DFT results

r2SCAN-D4/SMD//B3LYP-D4 run on aqueous Ge(OH)3-SiH3 + F⁻ reaction (Ge–Si cleavage, SiGe cluster model), 3 further explicit waters, etchant at 1 mol/L, associative path (remark: this method missed its lab check; the change with temperature is unreliable; ωB97M-V's barriers for Ge and SiGe are far above those from measured etch rates) finished: log10 of the Eyring rate per bond in s⁻¹ (80 °C, 1 mol/L of etchant) = -8.7
ωB97M-V/C-PCM//B3LYP-D4 run on aqueous-phase Si–N bond breaking by H2SO4 in silicon nitride modeled by the SiF3-NHSiH3 cluster, 3 further explicit waters, etchant at 1 mol/L, its parts already together, associative path (remark: this method missed its lab check; the change with temperature is unreliable; rough, as its top isn't a saddle; ωB97M-V's Si-N barriers are far below those from measured etch rates) finished: log10 of the Eyring rate per bond in s⁻¹ (80 °C, 1 mol/L of preassociated etchant) = 5.2, log10 of the Eyring rate per bond in s⁻¹ (160 °C, 1 mol/L of preassociated etchant) = 4.8
LC-ωPBE-D3(BJ)/SMD//B3LYP-D4 run on hydrolysis of the Si–C bond in SiF3-CH2SiH3 (a cluster model of SiC or SiCO) by water in aqueous solution, 3 further explicit waters, in pure water, associative path (remark: this method missed its lab check; the change with temperature is unreliable) finished: log10 of the Eyring rate per bond in s⁻¹ (80 °C, in pure water) = -10.4, log10 of the Eyring rate per bond in s⁻¹ (160 °C, in pure water) = -7.7
PBE0-D3(BJ)/SMD//B3LYP-D4 run on aqueous cleavage of the Si-O bond of Si(CH=CH2)(OH)2-OSiH3 (a cluster model of a low-k film or a silane's monolayer) by acid hydrolysis with H3O⁺, 3 further explicit waters, etchant at 1 mol/L, associative path (remark: this method missed its lab check; the change with temperature is unreliable; a structure keeps a stray imaginary mode; probably too high, as the hydronium must stay beside the bond) finished: log10 of the Eyring rate per bond in s⁻¹ (80 °C, 1 mol/L of etchant) = -1.7, log10 of the Eyring rate per bond in s⁻¹ (160 °C, 1 mol/L of etchant) = -0.9
LC-ωPBE-D3(BJ)/SMD//B3LYP-D4 run on Ga-N bond-breaking step in wet etching of GaN (modeled by the GaCl2(H2O)-NH2 cluster) by liquid water, 3 further explicit waters, in pure water, hydrolysis (remark: this method missed its lab check; the change with temperature is unreliable; the metal has fewer neighbors than in many solids, so may react far more easily than its film; the metal may hold too few waters; ωB97M-V's barriers on metals are below measured ones) finished: log10 of the Eyring rate per bond in s⁻¹ (80 °C, in pure water) = 3.6, log10 of the Eyring rate per bond in s⁻¹ (160 °C, in pure water) = 4.0
LC-ωPBE-D3(BJ)/SMD//B3LYP-D4 run on aqueous wet-etch step in which NH3 breaks the Si-Cl bond of Si(SiH3)3-Cl (a cluster model for silicon previously etched with a halogen), 3 further explicit waters, etchant at 1 mol/L, associative path (remark: this method missed its lab check; the change with temperature is unreliable; rough, as its top isn't a saddle) finished: log10 of the Eyring rate per bond in s⁻¹ (80 °C, 1 mol/L of etchant) = 4.3
PBE0-D3(BJ)/SMD//B3LYP-D4 run on Hf silicate Hf-O bond cleavage by HCl (HfF3-OSi(OH)3 cluster, water as solvent), 3 further explicit waters, etchant at 1 mol/L, its parts already together, a path on which the metal first binds the new group (remark: this method missed its lab check; the change with temperature is unreliable; the metal has fewer neighbors than in many solids, so may react far more easily than its film; the metal may hold too few waters; ωB97M-V's barriers on metals are below measured ones; forms with a further bridge, which can be much lower, were left out) finished: log10 of the Eyring rate per bond in s⁻¹ (80 °C, 1 mol/L of preassociated etchant) = 7.9
LC-ωPBE-D3(BJ)/SMD//B3LYP-D4 run on H2O2-induced oxidation in water of the Ge–Si linkage in a GeH2(OH)–SiH3 cluster representing SiGe, 3 further explicit waters, etchant at 1 mol/L, multistep oxidation (remark: this method missed its lab check; the change with temperature is unreliable; ωB97M-V's barriers for Ge and SiGe are far above those from measured etch rates) finished: log10 of the Eyring rate per bond in s⁻¹ (80 °C, 1 mol/L of etchant) = -7.1